CaSnN2 (P63/mmc) | HSE06 hybrid DFT | formation energy -0.4 eV atom⁻¹
CrFePt2 (I4/mmm) | r2SCAN meta-GGA | formation energy -0.4 eV atom⁻¹